Computed values

Crystal; Space group; Case; Theory; Remark; Result; experimental value
hafnium palladium antimonide HfPdSb; P-62m, #189; -; r²SCAN; -; density of states within about 0.4 eV of the Fermi energy 0.598 states/eV per atom; -
Y₄BiTe₂S; Imma, #74; -; OFR2; doubtful: it includes the strain energy of another functional's geometry; enthalpy of mixing ΔH_mix from the Cmmm end members Y₄BiTe₃ and Y₄BiS₃ 83.27 meV atom⁻¹; -
calcium lead telluride Ca₄PbTe₅; I4/mmm, #139; -; vdW-DF2; -; calculated smallest valence-to-conduction band gap at the same k-point 1.365 eV; -
gallium aluminum nitride Ga₆AlN₇; Cm, #8; neutral Va_Ga (site 3 of 6), 28 atoms per supercell, pure elements as reference; GGA-PBEsol; -; ΔE_f 7.53 eV; -
titanium copper germanide TiCu₂Ge; P4/mmm, #123; neutral Va_Cu, 32 atoms per supercell, pure elements as reference; SevenNet-l3i5 (machine-learned potential); -; ΔE_f 0.51 eV; -
zinc-blende InSb; F-43m; Co substituting for In, 1 in 16; mBEEF; doubtful: the moment doesn't fit the electron count, so bands are partly filled on this k-mesh; "net magnetic moment of the simulation cell (spin only) 2.888 μB; largest atomic spin magnetic moment 2.120 μB"; -
Ti-Cr compound Ti₂Cr; I4/mmm, #139; (101) surface, thickness t = 11.6 Å; r²SCAN; -; density of states within about 0.2 eV of the Fermi energy 1.492 states/eV per atom; -
alpha-Zn₃P₂; P4₂/nmc, #137; -; HSE; doubtful: it includes the strain energy of another functional's geometry; enthalpy of formation -0.28 eV atom⁻¹; formation enthalpy -38 kcal/mol (298 K)